DFT results

PET-OMAD-S (machine-learned potential) run on La2Ir5PtCd (Cm), at 5 GPa finished: volume = 18.5 Å³/atom
PBEsol run on UFeGa5 (P4/mmm, No. 123), +2% uniaxial strain parallel to [110] finished: lattice constant a = 4.234 Å, lattice constant c = 6.554 Å, density = 9.083 g/cm³, mean distance to the nearest neighbour = 2.595 Å, shortest distance from Fe to its first shell of neighbours = 2.463 Å, longest distance from Fe to its first shell of neighbours = 2.463 Å; vs measured: unstrained UFeGa5 (HoGa5Co type, P4/mmm): a = 4.261, c = 6.734 Å
LAK run on 2H-WTe2 (P63/mmc, No. 194), under an applied pressure of 3 GPa finished: mean electron mass = 0.40 m_e
PBEsol run on Sr2PbB3P3O15 (C2, No. 5), +3% uniaxial strain parallel to [100] finished: calculated band gap = 4.80 eV
r2SCAN run on Rb2K2Ag2AsP (P1, No. 1), P1 atomic arrangement with 67% mixed pairs finished: mean electron mass = 0.41 m_e
SOGGA run on Hf2Ga3 (Cmcm) finished: density of states within about 0.2 eV of the Fermi level = 0.351 states/eV per atom
PBEsol run on Ca2PdH4 (I4/mmm, No. 139) finished: bulk modulus = 52 GPa
HSE06 run on Ca2LaPt2PdGa3 (Amm2, No. 38), under an applied pressure of 3 GPa finished: volume = 20.0 Å³/atom
r2SCAN run on Co4ZnAl3 (P4/mmm, No. 123) finished: density = 7.033 g/cm³, mean distance to the nearest neighbour = 2.431 Å, lattice constant a = 2.824 Å, lattice constant c = 11.31 Å, mean distance from the Al site to its 8 nearest neighbours = 2.440 Å
HSE06 run on Mg3Y4Sn (R-3m), -0.8% uniaxial strain along [11-20] finished: calculated band gap = 0.00 eV
rVV10 run on Mn5In2Al (I4/mmm, No. 139) finished: energy of formation = 0.15 eV/atom
r2SCAN run on CrOCl, freestanding sheet finished: net moment = 1.00 μB/atom
r2SCAN+D3(BJ) run on AlGaS2Se (Cmc21, No. 36) finished: calculated smallest direct gap = 2.788 eV
r2SCAN run on Hg6S5Se (P31m, No. 157) finished: density = 7.463 g/cm³, mean distance to the nearest neighbour = 2.579 Å, lattice constant a = 7.325 Å, lattice constant c = 6.909 Å, mean distance from the Hg site to its 4 nearest neighbours = 2.591 Å
LDA run on AlInS2 (R3m, No. 160) (remark: without LO-TO splitting) finished: top optical phonon = 404 cm-1
HSE06 run on MgPb2ZnS4 (I-4, No. 82) (remark: doubtful: the cell's symmetry or starting geometry may have kept it from a lower structure) finished: calculated smallest direct gap = 2.489 eV